1. the gas-phase ligand exchange TiCl4 + BH3 → TiHCl3 + BH2Cl: collision-limit rate theory on r2SCAN-D4//ωB97X-D3(BJ) (remark: not checked against measurements; no saddle was found, and the real rate may be far lower) log10 of an upper bound on the rate constant in cm³ molecule⁻¹ s⁻¹ (100 °C, high-pressure limit) -19.5, log10 of an upper bound on the rate constant in cm³ molecule⁻¹ s⁻¹ (200 °C, high-pressure limit) -17.0, log10 of an upper bound on the rate constant in cm³ molecule⁻¹ s⁻¹ (300 °C, high-pressure limit) -15.3, log10 of an upper bound on the rate constant in cm³ molecule⁻¹ s⁻¹ (400 °C, high-pressure limit) -14.2
2. metathesis reaction Hf(CH3O)4 + Al(CH3)3 → Hf(CH3O)3(CH3) + Al(CH3O)(CH3)2 in the gas phase: collision-limit rate theory on PBE0-D3(BJ)//ωB97X-D3(BJ) (remark: not checked against measurements; no saddle was found, and the real rate may be far lower; one step's saddle wasn't found in DFT; the pair may be trapped as a complex) log10 of an upper bound on the rate constant in cm³ molecule⁻¹ s⁻¹ (100 °C, high-pressure limit) -12.2, log10 of an upper bound on the rate constant in cm³ molecule⁻¹ s⁻¹ (200 °C, high-pressure limit) -11.3, log10 of an upper bound on the rate constant in cm³ molecule⁻¹ s⁻¹ (300 °C, high-pressure limit) -10.7, log10 of an upper bound on the rate constant in cm³ molecule⁻¹ s⁻¹ (400 °C, high-pressure limit) -10.3
3. metathesis reaction AlF3 + Al(C2H5)3 → Al(C2H5)F2 + Al(C2H5)2F in the gas phase: collision theory for hard spheres 5 Å across (remark: not checked against measurements; no saddle was found, and the real rate may be far lower; the pair may be trapped as a complex) log10 of an upper bound on the rate constant in cm³ molecule⁻¹ s⁻¹ (100 °C, high-pressure limit) -9.5, log10 of an upper bound on the rate constant in cm³ molecule⁻¹ s⁻¹ (200 °C, high-pressure limit) -9.4, log10 of an upper bound on the rate constant in cm³ molecule⁻¹ s⁻¹ (300 °C, high-pressure limit) -9.4, log10 of an upper bound on the rate constant in cm³ molecule⁻¹ s⁻¹ (400 °C, high-pressure limit) -9.4
4. gas-phase protolysis Co(acac)2 + N2H4 → Co(NH2NH)(acac) + Hacac, Hacac: acetylacetone (enol), acac: acetylacetonate: collision-limit rate theory on PW6B95-D3(BJ)//ωB97X-D3(BJ) (remark: the same calculation in ωB97M-V missed its lab check on rates; no saddle was found, and the real rate may be far lower; a ground state's spin is unsure) log10 of an upper bound on the rate constant in cm³ molecule⁻¹ s⁻¹ (100 °C, high-pressure limit) -26.6, log10 of an upper bound on the rate constant in cm³ molecule⁻¹ s⁻¹ (200 °C, high-pressure limit) -22.4, log10 of an upper bound on the rate constant in cm³ molecule⁻¹ s⁻¹ (300 °C, high-pressure limit) -19.7, log10 of an upper bound on the rate constant in cm³ molecule⁻¹ s⁻¹ (400 °C, high-pressure limit) -17.7
5. metathesis reaction ZrCl4 + Al(C2H5)3 → Zr(C2H5)Cl3 + Al(C2H5)2Cl in the gas phase: collision-limit rate theory on PBE0-D3(BJ)//ωB97X-D3(BJ) (remark: not checked against measurements; no saddle was found, and the real rate may be far lower) log10 of an upper bound on the rate constant in cm³ molecule⁻¹ s⁻¹ (100 °C, high-pressure limit) -9.7, log10 of an upper bound on the rate constant in cm³ molecule⁻¹ s⁻¹ (200 °C, high-pressure limit) -9.6, log10 of an upper bound on the rate constant in cm³ molecule⁻¹ s⁻¹ (300 °C, high-pressure limit) -9.5, log10 of an upper bound on the rate constant in cm³ molecule⁻¹ s⁻¹ (400 °C, high-pressure limit) -9.5
6. metathesis reaction ZrF4 + Al(CH3)3 → Zr(CH3)F3 + Al(CH3)2F in the gas phase: collision-limit rate theory on PW6B95-D3(BJ)//ωB97X-D3(BJ) (remark: not checked against measurements; no saddle was found, and the real rate may be far lower; the pair may be trapped as a complex) log10 of an upper bound on the rate constant in cm³ molecule⁻¹ s⁻¹ (100 °C, high-pressure limit) -10.4, log10 of an upper bound on the rate constant in cm³ molecule⁻¹ s⁻¹ (200 °C, high-pressure limit) -10.0, log10 of an upper bound on the rate constant in cm³ molecule⁻¹ s⁻¹ (300 °C, high-pressure limit) -9.8, log10 of an upper bound on the rate constant in cm³ molecule⁻¹ s⁻¹ (400 °C, high-pressure limit) -9.6
7. the gas-phase oxidative addition Ir(C2H4)Cp + H2 → IrH2(C2H4)Cp: collision theory for hard spheres 5 Å across (remark: not checked against measurements; no saddle was found, and the real rate may be far lower; may be far slower at low pressure) log10 of an upper bound on the rate constant in cm³ molecule⁻¹ s⁻¹ (100 °C, high-pressure limit) -8.8, log10 of an upper bound on the rate constant in cm³ molecule⁻¹ s⁻¹ (200 °C, high-pressure limit) -8.8, log10 of an upper bound on the rate constant in cm³ molecule⁻¹ s⁻¹ (300 °C, high-pressure limit) -8.7, log10 of an upper bound on the rate constant in cm³ molecule⁻¹ s⁻¹ (400 °C, high-pressure limit) -8.7
8. protonolysis reaction NiCl2(g) + N2H4(g) → Ni(NH2NH)Cl(g) + HCl(g): collision-limit rate theory on CCSD(T)//ωB97X-D3(BJ) (remark: the same calculation in ωB97M-V missed its lab check on rates; no saddle was found, and the real rate may be far lower; a large T1 diagnostic; a ground state's spin is unsure; the pair may be trapped as a complex) log10 of an upper bound on the rate constant in cm³ molecule⁻¹ s⁻¹ (100 °C, high-pressure limit) -14.8, log10 of an upper bound on the rate constant in cm³ molecule⁻¹ s⁻¹ (200 °C, high-pressure limit) -13.5, log10 of an upper bound on the rate constant in cm³ molecule⁻¹ s⁻¹ (300 °C, high-pressure limit) -12.6, log10 of an upper bound on the rate constant in cm³ molecule⁻¹ s⁻¹ (400 °C, high-pressure limit) -11.9
9. the gas-phase ligand exchange RuF5 + Zn(C2H5)2 → Ru(C2H5)F4 + Zn(C2H5)F: collision theory for hard spheres 5 Å across (remark: not checked against measurements; no saddle was found, and the real rate may be far lower) log10 of an upper bound on the rate constant in cm³ molecule⁻¹ s⁻¹ (100 °C, high-pressure limit) -9.6, log10 of an upper bound on the rate constant in cm³ molecule⁻¹ s⁻¹ (200 °C, high-pressure limit) -9.5, log10 of an upper bound on the rate constant in cm³ molecule⁻¹ s⁻¹ (300 °C, high-pressure limit) -9.5, log10 of an upper bound on the rate constant in cm³ molecule⁻¹ s⁻¹ (400 °C, high-pressure limit) -9.5
10. metathesis reaction NbF5 + TiCl4 → NbClF4 + TiCl3F in the gas phase: collision-limit rate theory on r2SCAN-D4//ωB97X-D3(BJ) (remark: not checked against measurements; no saddle was found, and the real rate may be far lower; one step's saddle wasn't found in DFT) log10 of an upper bound on the rate constant in cm³ molecule⁻¹ s⁻¹ (100 °C, high-pressure limit) -9.7, log10 of an upper bound on the rate constant in cm³ molecule⁻¹ s⁻¹ (200 °C, high-pressure limit) -9.7, log10 of an upper bound on the rate constant in cm³ molecule⁻¹ s⁻¹ (300 °C, high-pressure limit) -9.6, log10 of an upper bound on the rate constant in cm³ molecule⁻¹ s⁻¹ (400 °C, high-pressure limit) -9.6
11. metathesis reaction ZrCl4 + BH3 → ZrHCl3 + BH2Cl in the gas phase: collision-limit rate theory on ωB97M-V//ωB97X-D3(BJ) (remark: not checked against measurements; no saddle was found, and the real rate may be far lower) log10 of an upper bound on the rate constant in cm³ molecule⁻¹ s⁻¹ (100 °C, high-pressure limit) -21.4, log10 of an upper bound on the rate constant in cm³ molecule⁻¹ s⁻¹ (200 °C, high-pressure limit) -18.5, log10 of an upper bound on the rate constant in cm³ molecule⁻¹ s⁻¹ (300 °C, high-pressure limit) -16.6, log10 of an upper bound on the rate constant in cm³ molecule⁻¹ s⁻¹ (400 °C, high-pressure limit) -15.2
12. metathesis reaction GaF3 + Al(CH3)3 → Ga(CH3)F2 + Al(CH3)2F in the gas phase: collision theory for hard spheres 5 Å across (remark: not checked against measurements; no saddle was found, and the real rate may be far lower; the pair may be trapped as a complex) log10 of an upper bound on the rate constant in cm³ molecule⁻¹ s⁻¹ (100 °C, high-pressure limit) -9.5, log10 of an upper bound on the rate constant in cm³ molecule⁻¹ s⁻¹ (200 °C, high-pressure limit) -9.4, log10 of an upper bound on the rate constant in cm³ molecule⁻¹ s⁻¹ (300 °C, high-pressure limit) -9.4, log10 of an upper bound on the rate constant in cm³ molecule⁻¹ s⁻¹ (400 °C, high-pressure limit) -9.4